Computed values

PBEsol (partly with r²SCAN force constants) + T-matrix and Boltzmann transport gives Cl_C in 3C-CSi (space group No. 216) (net charge +3 per defect, number density 1 x 10^20/cm^3, scattering by free charge carriers excluded) (remark: the same calculation in r2SCAN missed its lab check on dopants that give free carriers; the defect's scattering is probably a little low; may not be converged in the phonon mesh; from a small supercell, whose images affect the defect strongly) a lattice thermal conductivity κL at 300 K including only the force-constant perturbation of the defect of 273 W/m·K.